Computed values

We ran HSE06+D3(BJ) on MoNbSe₄ (space group Pmma) and found that its formation energy is -0.8 eV/atom.
We ran hybrid DFT (HSE06) on ordered RhPSe₀.₇₅S₀.₂₅ (space group R3) and found that its formation energy is -0.9 eV/atom.
When Co₈FeRu₅Ni₂ (space group I4̄2m) is calculated with DFT-PBEsol, the formation energy is 0.1 eV/atom.
We ran OFR2 on La₅AuSn₂ (space group Pbam) (remark: doubtful: it includes the strain energy of another functional's geometry) and found that its formation energy is -0.7 eV/atom.
When SrRh₂Bi₂ (space group P2₁/m) is calculated with DFT-PBEsol, the formation energy is -0.4 eV/atom.
When a sheet of TlCdF2Br (space group P4mm) (1 layer) is calculated with rev-vdW-DF2, the formation energy is -1.5 eV/atom.
When Pt₂AuGa₂ (space group P4/mbm) is calculated with PET-MAD-S 1.6 (machine-learned potential), the formation energy is -0.5 eV/atom.
We ran PET-MAD-S 1.6+D3(BJ) (machine-learned potential) on ordered In₀.₆₂₅Ga₀.₃₇₅Te₀.₂₅Se₀.₅S₀.₂₅ (space group Pm) and found that its formation energy is -0.6 eV/atom.